When the elementary step *CH$_3$C(O)$_2$CHC(CH$_3$)O → *acac + *O over Ru(0001) (acac: acetylacetonate) is calculated with rev-vdW-DF2 (remark: this method missed its lab check), the forward activation barrier from the adsorbed reactant is 0.20 eV.

We ran RPBE//rev-vdW-DF2 on HCOOH(ads) → CHOH(ads) + O(ads) on Ir(111) at a F precoverage of 11.6 nm⁻² (in-plane cell area 1.03 nm²) and found that its forward activation barrier from the adsorbed reactant is 2.05 eV, its reverse activation energy relative to the separately adsorbed products is 1.44 eV and its change in transition-state energy from the clean surface, with both energies relative to the gas is 0.15 eV.

We ran rev-vdW-DF2 on the reaction C2H5* → CH3* + CH2* on Rh(111) (remark: this method missed its lab check) and found that its forward activation barrier from the adsorbed reactant is 0.98 eV.

When Al–ligand bond scission on Al-terminated Al₃Ta(110) (Al(CH₃CH(CH₂)CH₃)Cl₂* → AlCl₂* + CH₃CH(CH₂)CH₃*) is calculated with optB88-vdW//rev-vdW-DF2 (remark: the same calculation in rev-vdW-DF2 missed its lab check; the top lies below the separated reactants or products), the forward activation barrier from the adsorbed reactant is 0.57 eV and the transition-state energy referenced to the vapor-phase reactant is -1.61 eV.

When the reaction cyclo[CH(SiCl)CHCHCHCH]* → (Cp)* + SiCl* on Ru/Si-terminated CsCl-type RuSi(110) is calculated with optB88-vdW//rev-vdW-DF2 (remark: the same calculation in rev-vdW-DF2 missed its lab check), the forward activation barrier from the adsorbed reactant is 0.78 eV.

We ran rev-vdW-DF2 on the dissociation of adsorbed WOCl$_4$ into adsorbed WCl$_4$ and O on W(110) (remark: this method missed its lab check; it probably has a faster way to split) and found that its forward activation barrier from the adsorbed reactant is 0.14 eV and its transition-state energy referenced to the vapor-phase reactant is -4.60 eV.

When the reaction Ru(dmbd)(CO)* → Ru(dmbd)* + CO* on Al-terminated RuAl(100) (dmbd: 2,3-dimethylbutadiene) is calculated with rev-vdW-DF2 (remark: this method missed its lab check), the forward activation barrier from the adsorbed reactant is 1.93 eV.

We ran r2SCAN+rVV10//rev-vdW-DF2 on the reaction Al(N(CH3)2)(EtCp)* → Al(EtCp)* + N(CH3)2* on Al/Ir-terminated IrAl(110) (remark: the same calculation in rev-vdW-DF2 missed its lab check; the barrier may be far too high, as the path may not begin at the reactant's lowest pose) and found that its forward activation barrier from the adsorbed reactant is 1.27 eV.

We ran optB88-vdW//rev-vdW-DF2 on the reaction Zr(CH3)Cp2* → Zr(CH3)(Cp)* + (Cp)* on Si-terminated ZrSi2(021) (axes c < a < b) (remark: the same calculation in rev-vdW-DF2 missed its lab check; DFT didn't follow the whole path; further bonds break past the saddle) and found that its forward activation barrier from the adsorbed reactant is 0.80 eV.

We ran RPBE//rev-vdW-DF2 on CH$_2$N(a) → HCN(a) + H(a) on HfN(100)-Hf/N (remark: the program warned about an electronic state) and found that its forward activation barrier from the adsorbed reactant is 0.89 eV.

When the reaction H2* → 2 H* on Ni/Si-terminated NiSi(111) precovered with 2.6 Si per nm² (in-plane cell area 1.16 nm²) is calculated with rev-vdW-DF2 (remark: this method missed its lab check on clean surfaces' barriers), the forward activation barrier from the adsorbed reactant is 0.50 eV, the reverse activation energy relative to the separately adsorbed products is 1.13 eV and the transition-state energy referenced to the vapor-phase reactant is 0.44 eV.

We ran r2SCAN+rVV10//rev-vdW-DF2 on the reaction Mo(cyclo[C(CHCH3)CHCHCHCHCH])(PhEt)* → Mo(PhEt)* + cyclo[C(CHCH3)CHCHCHCHCH]* on Mo(321) (PhEt: ethylbenzene) (remark: the same calculation in rev-vdW-DF2 missed its lab check; close to its periodic image, so may depend on the cell's size; only an estimate, as no saddle converged) and found that its forward activation barrier from the adsorbed reactant is 1.96 eV.

We ran r2SCAN+rVV10//rev-vdW-DF2 on the reaction cyclo[C(CH)CCCHCH]* → CHCCHCHCC* on Si-terminated IrSi(011) (axes b < a < c) (remark: the same calculation in rev-vdW-DF2 missed its lab check; the barrier may be too low, as DFT didn't follow the whole path) and found that its forward activation barrier from the adsorbed reactant is 2.17 eV.

We ran rev-vdW-DF2 on *SiHN(C(CH$_3$)(NCH$_3$))(CH$_3$) → *Me-amd + *SiH on CoSi$_2$(111) (Si-term.) (Me-amd: N,N'-dimethylacetamidinate) (remark: this method missed its lab check) and found that its forward activation barrier from the adsorbed reactant is 1.08 eV.

We ran RPBE//rev-vdW-DF2 on the reaction NiO(Cp)* → NiO* + (Cp)* on Ni(111) and found that its forward activation barrier from the adsorbed reactant is 0.62 eV.

We ran r2SCAN+rVV10//rev-vdW-DF2 on Al(CH$_2$CHCH$_2$)Cl* → AlCl* + CH$_2$CHCH$_2$* on Al/Rh-terminated RhAl(110) (remark: the same calculation in rev-vdW-DF2 missed its lab check) and found that its forward activation barrier from the adsorbed reactant is 0.17 eV.

We ran RPBE//rev-vdW-DF2 on the reaction SiCl* → Cl* + Si* on Si-terminated HfSi(210) (axes b < c < a) and found that its forward activation barrier from the adsorbed reactant is 0.18 eV.

We ran rev-vdW-DF2 on the reaction Al(C2H5)(acac)* → Al(acac)* + C2H5* on Al/Sc-terminated Al3Sc(111) (acac: acetylacetonate) (remark: this method missed its lab check) and found that its forward activation barrier from the adsorbed reactant is 0.99 eV.

When SiF$_2$(a) → SiF(a) + F(a) on Ti$_5$Si$_3$(0001)-Si/Ti is calculated with RPBE//rev-vdW-DF2 (remark: the program warned about an electronic state; its magnetic state may differ from rev-vdW-DF2's; the barrier may be too low, as DFT didn't follow the whole path), the forward activation barrier from the adsorbed reactant is 0.40 eV.

When cyclo[CH$_2$CH$_2$CH$_2$CH$_2$CH$_2$]* → cyclo[CH$_2$CH$_2$CH$_2$CH$_2$CH]* + H* on N/Ti-terminated TiN(100) is calculated with optB88-vdW//rev-vdW-DF2 (remark: the same calculation in rev-vdW-DF2 missed its lab check), the forward activation barrier from the adsorbed reactant is 1.45 eV and the transition-state energy referenced to the vapor-phase reactant is 0.87 eV.

When the step Al(acac)I_ads → Al(acac)_ads + I_ads on the Al/Ni-terminated NiAl(110) slab (acac: acetylacetonate) is calculated with RPBE//rev-vdW-DF2 (remark: the saddle has no imaginary mode on a rigid slab; an earlier saddle may be higher), the forward activation barrier from the adsorbed reactant is 0.09 eV.

We ran RPBE//rev-vdW-DF2 on the reaction Ta(NH2)Cl3* → Ta(HCl)(NH)Cl2* on N-terminated ε-TaN(10-11) and found that its forward activation barrier from the adsorbed reactant is 1.47 eV.

We ran r2SCAN+rVV10//rev-vdW-DF2 on the splitting of adsorbed SiF$_3$ into adsorbed SiF$_2$ and one fluorine adatom on the silicon-terminated (10-11) plane of hexagonal MoSi$_2$ (remark: the same calculation in rev-vdW-DF2 missed its lab check) and found that its forward activation barrier from the adsorbed reactant is 0.04 eV.

When the reaction Ta(CH3)2Cl2* → Ta(CH3)2Cl* + Cl* on Si-terminated TaSi2(10-12) is calculated with r2SCAN+rVV10//rev-vdW-DF2 (remark: the same calculation in rev-vdW-DF2 missed its lab check; the surface itself rearranges), the forward activation barrier from the adsorbed reactant is 0.58 eV.